DFT results

formula	symmetry	theory	V/N [Å3/atom]
C28H20Br2HgN8O2	P-1	r²SCAN+rVV10	10